- monoclinic silver uranium bromide (AgUBr₅) (No. 15): r²SCAN+rVV10 silver electric field gradient (V_zz) -12.8 ×10²¹ V/m², EFG asymmetry (Ag) 0.05
- orthorhombic PrTe₂Se (No. 63): r²SCAN+rVV10 average Bader volume of Pr 20.6 Å^3, average Bader volume of Te 32.5 Å^3, average Bader volume of Se 32.1 Å^3
- orthorhombic LaCuAsP (No. 44): DFT-r2SCAN real permittivity ε′ at 633 nm 12, imaginary part of the relative permittivity at 633 nm 13
- tetragonal potassium barium telluride (K₈BaTe₆) (No. 121): r²SCAN+rVV10 average K Bader charge 0.78 e, average Ba Bader charge 1.35 e, average Te Bader charge -1.26 e